DFT results

ordered Sr₀.₅Ca₀.₅O (P4/mmm, no. 123) by PBEsol => total (electronic + ionic) dielectric constant 30
Sc₂InSb (R3̄m, no. 166) by PBEsol => calculated bandgap 0.0 eV
Sn2As2Te5 (P-3m1), -2% biaxial strain in the (0001) plane by rVV10 => strain energy per atom 5.645 meV/atom, mean in-plane stress σ_∥ (positive = tensile) -1.468 GPa
Ag2FeVS4 (Amm2) by HSE06 (remark: not the ground state) => magnetic moment per atom 0.1 μB/atom
MoOBr2I2 (C2/m) by r²SCAN => DOS within ~0.2 eV of E_F 0.271 states/eV per atom
ordered In₀.₂₅Ga₀.₇₅P₀.₂₅Sb₀.₇₅ (P3m1, no. 156), -3% strain applied along the [11̄00] axis by r2SCAN+rVV10 => DOS within ~0.2 eV of E_F 0.074 states/eV per atom, strain energy per atom 6.326 meV/atom, uniaxial stress (tension positive) -2.401 GPa
Fe7Al2 (P-3m1), at 9 GPa by PBEsol => calculated bandgap 0.0 eV
Au₂HgGeS₂Se₂ (C2, no. 5) by r²SCAN => density ρ 6.955 g/cm³, nearest-neighbor distance averaged over all atoms 2.338 Å, cell length a 12.33 Å, b lattice parameter 6.004 Å, c 6.526 Å, conventional-cell β 118.5 deg